Computed values

Within r2SCAN ΔSCF on r2SCAN+rVV10 geometries, a Hf atom (in C8H25HfN4; bonded to 4 N, and to O and N of the surface) of reacted Hf(NMe2)4 (turned into C8H25HfN4 (with H from the slab, on N and O)) on monoclinic HfO<sub>2</sub>(001) after amination, with bridge-bonded NH<sub>2</sub> at 3.8 nm⁻² and bridge-bonded OH at 3.8 nm⁻² (adsorbed at a surface density of 0.95 × 10¹⁴ per cm²) (remark: its lab check passed, but had no case like this; the surface is metastable, as it has a lower form; its calibration, in a metal, may not carry over; other products may be lower; less sure for a transition metal in a compound) is found to have a Hf 4f7/2 binding energy (referenced to the vacuum level of the adsorbate-free surface, calibrated to one measured line) of 20.01 eV. The etch step (*O)SiF3 + HF(g) + HF(g) → *OH + HF(g) + SiF4(g) (HF breaking the last Si-O back bond, with a second HF as the proton's relay; once the site has reacted with 2 HF) on OH-covered SiO<sub>2</sub> (101) surface (α-cristobalite model) with 4.9 (Si-O)3Si-OH groups per nm² (simulation cell with a 1.63 nm² cross-section parallel to the surface) was studied in RPBE//r2SCAN+rVV10 (remark: r2SCAN+rVV10 missed its lab check on barriers; a higher saddle may lie on the way; the saddle covers only a later part of the step), where its activation energy E<sub>a</sub>, referenced to the adsorbed state equals 2.09 eV and its ΔE<sub>TS</sub> (relative to the separated reactants) equals 1.40 eV.